Computed values

formula & space group & system & theory & remark & surface energy γ [J/m^2] \\
\hline
TaNb2CN2 & Immm & (010) surface, 8.8 Å film & vdW-DF-cx & doubtful: it includes the strain energy of another functional's geometry & 1.66 \\